- V₅Se₄ (I4/m, no. 87): CHGNet 0.3.0 (machine-learned potential) volume 16.2 Å³ per atom
- C₄H₁₁NO₂S (Pmn2₁, no. 31), +2.25% shear, axes [100] and [001]: rVV10 mh* (harmonic average over directions) 1.433 mₑ, strain-induced change in total energy 0.215 meV atom⁻¹, τ_shear 0.360 GPa
- SrAg₂SeTe (P3m1, no. 156), -1.5% (101̄0) biaxial strain: HSE06 calculated energy gap 1.20 eV
- NbW₄S₉Te (R3m, no. 160): GFN1-xTB (tight binding) mean density of states in a window of roughly ±0.4 eV centred on EF 0.250 states/eV per atom
- Lu₃NbO₇ (Pnma, no. 62): HSEsol volume 12.4 Å³ per atom
- TlHgNO₃Cl₂ (P6₃/mmc, no. 194): PBEsol formation enthalpy -0.65 eV atom⁻¹
- KO (Cmce, no. 64): LDA mh* (harmonic average over directions) 3.485 mₑ
- NiTe₂O₆F₂ (P3̄, no. 147): rev-vdW-DF2 largest atomic spin magnetic moment 1.467 μ_B
- MoRu₃NiSi₇ (Pmm2, no. 25): PET-OMat-S (machine-learned potential) (remark: doubtful: it relaxed to a cell whose proportions differ from the given one's by over 8%; without LO-TO splitting) highest-frequency Γ mode without LO–TO splitting 358 cm^-1
- Nb₃Au (Pm3̄n, no. 223), -3.6% (001) biaxial strain: r2SCAN calculated energy gap 0.00 eV [lab value: unstrained Nb3Au (A15, Pm-3n): band gap = 0 eV (a metal, no gap)]
- Mn₂PtPdNi₂ (P4/mmm, no. 123): r2SCAN formation enthalpy -0.26 eV atom⁻¹
- Ti₃Sn (Pm3̄m, no. 221), -1.2% (110) biaxial strain: WC calculated energy gap 0.00 eV
- smithsonite (ZnCO3) (R-3c): r2SCAN mh* (harmonic average over directions) 1.684 mₑ
- BaBi₂ZrO₆ (R3, no. 146): MACE-MPA-0+D3(BJ) (machine-learned potential) volume 16.7 Å³ per atom
- Sn₃Ge₁₂C (P3m1, no. 156): SCAN mean density of states in a window of roughly ±0.4 eV centred on EF 0.138 states/eV per atom
- Mg₂MnAs₂O₈ (P1̄, no. 2): AM05 (remark: doubtful: it includes the strain energy of another functional's geometry) formation enthalpy -1.63 eV atom⁻¹